First-principles data

CCSD(T)//ωB97X-D3(BJ) run on the gas-phase dissociative ionization e⁻ + Bi(OH)3 → Bi(OH)2⁺ + OH + 2 e⁻ (remark: not checked against measurements) finished: thermodynamic threshold (T = 0 K) = 10.88 eV
CCSD(T)//ωB97X-D3(BJ) run on electron attachment to an isolated SbCl2(NCO) molecule with dissociation into neutral SbCl2 and the NCO⁻ anion (remark: not checked against measurements) finished: thermodynamic threshold (T = 0 K) = -0.17 eV
CCSD(T)//ωB97X-D3(BJ) run on the gas-phase ion-pair formation e⁻ + GaCl2(NMe2) → GaCl2⁻ + NMe2⁺ + e⁻ (remark: not checked against measurements; a ground state's spin is unsure; the ion is taken intact, though it has a lower isomer) finished: thermodynamic threshold (T = 0 K) = 9.18 eV
r2SCAN-D4//ωB97X-D3(BJ) run on e + RuOF3 → F + RuOF2+ + 2e (dissociative ionization, gas phase) (remark: not checked against measurements; a ground state's spin is unsure) finished: thermodynamic threshold (T = 0 K) = 13.66 eV
ωB97M-V//ωB97X-D3(BJ) run on gas-phase dissociative ionization e⁻ + GePhCl3 → GeCl3 + Ph⁺ + 2 e⁻ (remark: not checked against measurements) finished: thermodynamic threshold (T = 0 K) = 11.81 eV
ωB97M-V//ωB97X-D3(BJ) run on electron-impact ion-pair formation from gas-phase WO2(OH) yielding WO2⁺ and OH⁻ (remark: not checked against measurements) finished: thermodynamic threshold (T = 0 K) = 12.44 eV
B2GP-PLYP-D3(BJ)//ωB97X-D3(BJ) run on gas-phase dissociative ionization e⁻ + InCl2(OtBu) → InCl(OtBu)⁺ + Cl + 2 e⁻ (remark: not checked against measurements) finished: thermodynamic threshold (T = 0 K) = 11.05 eV
ωB97M-V//ωB97X-D3(BJ) run on gas-phase dissociative ionization e⁻ + iPrOH → iPr + OH⁺ + 2 e⁻, parent molecule: isopropanol finished: thermodynamic threshold (T = 0 K) = 16.98 eV
B2GP-PLYP-D3(BJ)//ωB97X-D3(BJ) run on reaction COCl2(g) + e⁻ → ClCO⁻(g, weakly bound fragment complex) + Cl(g) (remark: not checked against measurements) finished: thermodynamic threshold (T = 0 K) = -0.17 eV
CCSD(T)//ωB97X-D3(BJ) run on the gas-phase ion-pair formation e⁻ + CF3CF=CHF → CF3CCHF⁺ (rearranged) + F⁻ + e⁻, parent molecule: (Z)-1,2,3,3,3-pentafluoropropene (remark: not checked against measurements) finished: thermodynamic threshold (T = 0 K) = 9.74 eV
ωB97M-V//ωB97X-D3(BJ) run on formation of the GeFCl2⁺/Cl⁻ ion pair in electron collisions with free GeFCl3 molecules (remark: not checked against measurements) finished: thermodynamic threshold (T = 0 K) = 9.14 eV
B2GP-PLYP-D3(BJ)//ωB97X-D3(BJ) run on gas-phase dissociative electron attachment e⁻ + SnMe3(CH2Ph) → SnMe2(CH2Ph)⁻ + CH3 (remark: not checked against measurements) finished: thermodynamic threshold (T = 0 K) = 1.02 eV
PBE0-D3(BJ)//ωB97X-D3(BJ) run on the gas-phase dissociative ionization e⁻ + RhF2(NH2) → RhF2⁺ + NH2 + 2 e⁻ (remark: not checked against measurements; a ground state's spin is unsure) finished: thermodynamic threshold (T = 0 K) = 12.57 eV
PBE0-D3(BJ)//ωB97X-D3(BJ) run on gas-phase ion-pair formation e⁻ + Si(iBu)F2 → SiF2⁻ + iBu⁺ (rearranged) + e⁻ (remark: not checked against measurements) finished: thermodynamic threshold (T = 0 K) = 7.78 eV
PBE0-D3(BJ)//ωB97X-D3(BJ) run on gas-phase dissociative ionization e⁻ + Fe(C4H6)(CO)2 → Fe(CO)2⁺ + 1,3-C4H6 + 2 e⁻, ligand: butadiene (remark: not checked against measurements; a ground state's spin is unsure) finished: thermodynamic threshold (T = 0 K) = 8.45 eV
B2GP-PLYP-D3(BJ)//ωB97X-D3(BJ) run on gas-phase ion-pair formation e⁻ + Al(C5Me5)Me → Al(C5Me5)⁺ + CH3⁻ + e⁻ (remark: not checked against measurements) finished: thermodynamic threshold (T = 0 K) = 8.09 eV
ωB97M-V//ωB97X-D3(BJ) run on formation of the SiH2Cl⁺/I⁻ ion pair in electron collisions with free SiH2ClI molecules (remark: not checked against measurements) finished: thermodynamic threshold (T = 0 K) = 7.96 eV
r2SCAN-D4//ωB97X-D3(BJ) run on the gas-phase dissociative ionization e⁻ + GaMe(tBu) → Ga(tBu)⁺ + CH3 + 2 e⁻ (remark: not checked against measurements) finished: thermodynamic threshold (T = 0 K) = 8.14 eV
B2GP-PLYP-D3(BJ)//ωB97X-D3(BJ) run on gas-phase dissociative ionization e⁻ + Ni(CO)2(SMe2) → Ni(CO)(SMe2)⁺ + CO + 2 e⁻ (remark: not checked against measurements; the double hybrid and the other functionals disagree) finished: thermodynamic threshold (T = 0 K) = 9.58 eV
PBE0-D3(BJ)//ωB97X-D3(BJ) run on the gas-phase dissociative electron attachment e⁻ + Ta(NtBu)Br3 → Ta(NtBu)Br2 + Br⁻ (remark: not checked against measurements) finished: thermodynamic threshold (T = 0 K) = 1.00 eV
B2GP-PLYP-D3(BJ)//ωB97X-D3(BJ) run on electron-attachment-induced OH loss from gas-phase ReO2(OH) giving ReO2⁻ (remark: not checked against measurements) finished: thermodynamic threshold (T = 0 K) = 2.91 eV
CCSD(T)//ωB97X-D3(BJ) run on formation of the AsHBr⁺/Br⁻ ion pair in electron collisions with free AsHBr2 molecules (remark: not checked against measurements) finished: thermodynamic threshold (T = 0 K) = 7.98 eV
ωB97M-V//ωB97X-D3(BJ) run on gas-phase dissociative electron attachment e⁻ + nPr → C2H5 + CH2⁻, parent molecule: propyl radical (remark: not checked against measurements) finished: thermodynamic threshold (T = 0 K) = 3.54 eV
CCSD(T)//ωB97X-D3(BJ) run on electron-impact ion-pair formation from gas-phase Sr(OH)2 yielding Sr(OH)⁺ and OH⁻ (remark: not checked against measurements) finished: thermodynamic threshold (T = 0 K) = 7.80 eV